{"formula": "VHg2CsCl8", "sg": "#2", "xc": "HSE06", "calculated energy band gap [eV]": 3.01}
{"formula": "La6N3S4Cl", "sg": "Pnma", "xc": "HSE06", "calculated energy band gap [eV]": 2.06}
{"formula": "TaCu2Se4", "sg": "#111", "xc": "r2SCAN+rVV10", "calculated energy band gap [eV]": 0.00}
{"formula": "Sn2BaTe3", "sg": "#26", "xc": "HSE06", "calculated energy band gap [eV]": 0.92}
{"formula": "In2TeSe4", "sg": "#87", "xc": "GW (G₀W₀@r2SCAN)", "calculated energy band gap [eV]": 2.25}
{"formula": "Ca3Te2Se", "sg": "P-3m1", "xc": "r2SCAN+rVV10", "calculated energy band gap [eV]": 1.86}
{"formula": "GdInTeO6", "sg": "P312", "xc": "HSE06", "calculated energy band gap [eV]": 4.55}
{"formula": "PuBr3·6H2O", "sg": "#13", "xc": "r2SCAN+rVV10", "calculated energy band gap [eV]": 0.95}
{"formula": "AlHg2KBr4", "sg": "#1", "xc": "HSE06", "calculated energy band gap [eV]": 2.40}
{"formula": "MgCrVS4", "sg": "Imma", "xc": "HSE06", "calculated energy band gap [eV]": 1.74}
{"formula": "tetrabasic lead sulfate (Pb5O8S)", "xc": "HSE06", "calculated energy band gap [eV]": 3.44}
{"formula": "ordered Sr0.5Ca0.5O2", "sg": "#12", "xc": "HSE06", "calculated energy band gap [eV]": 4.40}